{"compound": "otherwise clean Si(001)(2×1)", "system": "reaction CH3* + H* → CH4(g) (recombinative desorption) at facing atoms of two dimer rows (Si-CH3 and Ge-H), lateral cell size 2.36 nm²", "method": "rev-vdW-DF2//r²SCAN+rVV10", "remark": "r2SCAN+rVV10 missed its lab check on barriers; a bare dimer is flat rather than buckled in some state; a spin crossing wasn't calculated; a structure isn't fully relaxed", "reverse energy barrier from the product state before desorption [eV]": 0.85}
{"compound": "Si(100)-(2×1), with one F on each dimer atom", "system": "etch step F(g) → F (on the site's own Si), with the surface's Si-Si parted (the first reaction of F• near the Si-Si dimer bond of (*Si)2(*SiF)SiF; biaxially strained by -2%), 1.14 nm² cell", "method": "HSE06-D3(BJ)//r²SCAN+rVV10", "remark": "this method missed its lab check on barriers; a barrierless path may exist; another bond may react more easily; semilocal DFT tends to lower or remove radicals' barriers; the etchant has already bound at the start; the saddle covers only part of the step; the saddle may be that of another motion", "reverse barrier [eV]": 0.76}
{"compound": "a Si dangling bond (backed by three O) near the interface of SiO2 on Si0.75Ge0.25(001) strained to Si", "system": "3.6 Å into the amorphous SiO2 from interface 2, total charge 0, reaction: Si-H + H2S → Si-SH + H2", "method": "HISS", "remark": "one path at one site in one model; the products have a lower arrangement; not checked against measurements", "reverse barrier [eV]": 2.16, "ΔE_rxn [eV]": -0.13}
{"compound": "a Ga dangling bond (backed by two Sb and one O) near the interface of Al2O3 on Ga-terminated GaSb(001)", "system": "0.2 Å into the GaSb from interface 1, the upper cation-terminated (001) face of GaSb against Al2O3, total charge 0, reaction: Ga• + H2O → Ga-OH + H", "method": "LC-ωPBE", "remark": "one path at one site in one model; the released atom ends up bonded, not free; more than one step, with one saddle converged; the products have a lower arrangement; not checked against measurements", "reverse barrier [eV]": 1.04}
{"compound": "near-interface oxygen vacancy in the a-Al₂O₃/ZnO(112̄0) stack", "system": "5.5 Å into the ZnO from interface 1, total charge +2, reaction: H in the O vacancy + H on a nearby anion → the vacancy + H2", "method": "HISS", "remark": "one path at one site in one model; not checked against measurements", "reverse barrier [eV]": 0.47}
{"compound": "Si DB backed by three N atoms near the interface of Si₃N₄ with the polar faces of Al₀.₂₅Ga₀.₇₅N", "system": "5.1 Å into the amorphous Si3N4 from interface 2, the N face, (000-1), of Al0.25Ga0.75N against Si3N4, total charge 0, reaction: Si• + NH3 → Si-NH2 + H", "method": "DFT-r2SCAN", "remark": "one path at one site in one model; the bonds that change differ from those named; not checked against measurements", "reverse barrier [eV]": 0.21}
{"compound": "single-silanol-terminated (101) surface of α-cristobalite SiO₂ with a hydroxyl density of 4.9 nm⁻²", "system": "etch step (*CH2)2(*O)SiF + HF(g) + H2O(g) → (*CH2)2SiF2 + *OH + H2O(g) (HF breaking the Si-O back bond, with H2O as the proton's relay; CH2 in place of two of the site's O neighbours), 1.63 nm² slab model", "method": "RPBE//r²SCAN+rVV10", "remark": "r2SCAN+rVV10 missed its lab check on barriers; a higher saddle may lie on the way; a lower path may exist; the saddle covers only a later part of the step; the saddle covers only part of the step", "backward activation energy E_a,b (adsorbed products as reference) [eV]": 2.08}
{"compound": "bare amorphous InGaZnO4", "system": "etch step *In + *OH + HBr(g) → *In-Br + H2O(g) (HBr turning OH into H2O, with its Br going to In; once the site has reacted with 1 HBr), 1.16 nm² cell", "method": "ωB97M-V//r²SCAN+rVV10", "remark": "not checked against measurements; one patch of a glass that a learned potential made; other bonds change too; the path doesn't form the gaseous product; the reference surface relaxed to a lower form", "transition-state energy relative to the adsorbed products [eV]": 1.58}